- BaBi2B4O10 (P2_1/c), v_Ba center: DD-RSH-CAM transition level above valence band (+2/-2) 1.70 eV, transition level below conduction band (+2/-2) 4.18 eV
- As2SO6 (P2_12_12), Sn_As center: hybrid DFT (HSE06) transition level above valence band (+1/0) 1.51 eV, transition level below conduction band (+1/0) 4.29 eV, transition level above valence band (0/-1) 1.85 eV, transition level below conduction band (0/-1) 3.94 eV
- CuAu-ordered In0.5Al0.5As, H_i center: r²SCAN+rVV10 with HSE06 band edges transition level above valence band (+1/-1) 0.80 eV, transition level below conduction band (+1/-1) 0.73 eV
- CuSi2P3 (Cc), Si_Cu center: r²SCAN with HSE06 band edges (remark: further charges may be stable) transition level above valence band (+3/+1) 0.46 eV, transition level below conduction band (+3/+1) 0.52 eV
- C16H17N3O4 (P-1), O vacancy, site 2i at 0.39 0.95 0.74: hybrid DFT (HSE06) transition level above valence band (+1/0) 0.05 eV, transition level below conduction band (+1/0) 2.54 eV
- LaCuTeS (P2_1/c), Mg_Cu center: hybrid DFT (HSE06) transition level above valence band (+1/0) 1.05 eV, transition level below conduction band (+1/0) 0.01 eV
- LiScO2 (I4_1/amd), Li_Sc center: hybrid DFT (HSE06) (remark: further charges may be stable) transition level above valence band (+2/+1) 0.96 eV, transition level below conduction band (+2/+1) 4.80 eV, transition level above valence band (+1/-2) 0.96 eV, transition level below conduction band (+1/-2) 4.80 eV
- ordered Mg0.5Zn0.5S (Pmc2_1), Zn_S center, site 2a at 0 0.17 0.39: DD-RSH-CAM (remark: further charges may be stable) transition level above valence band (+2/+1) 2.83 eV, transition level below conduction band (+2/+1) 1.97 eV, transition level above valence band (+1/0) 3.31 eV, transition level below conduction band (+1/0) 1.49 eV, transition level above valence band (0/-1) 4.07 eV, transition level below conduction band (0/-1) 0.73 eV
- CsLiCN2 (P2/c), interstitial H: DD-RSH-CAM transition level above valence band (+1/-1) 3.19 eV, transition level below conduction band (+1/-1) 2.27 eV
- Pb5O4(SO4) (P2_1/c), Cu_i center: r²SCAN with HSE06 band edges transition level above valence band (+2/+1) 0.81 eV, transition level below conduction band (+2/+1) 2.64 eV
- Rb2In2(Te4O10)(TeO3)2 (P-1), O_i center: hybrid DFT (HSE06) transition level above valence band (+2/0) 0.99 eV, transition level below conduction band (+2/0) 3.32 eV, transition level above valence band (0/-1) 1.84 eV, transition level below conduction band (0/-1) 2.47 eV, transition level above valence band (-1/-2) 2.34 eV, transition level below conduction band (-1/-2) 1.97 eV
- GeSiS3 (P2_1/c), Si_Ge center: r²SCAN+rVV10 with HSE06 band edges (remark: further charges may be stable) transition level above valence band (+1/0) 0.85 eV, transition level below conduction band (+1/0) 2.04 eV, transition level above valence band (0/-2) 2.54 eV, transition level below conduction band (0/-2) 0.35 eV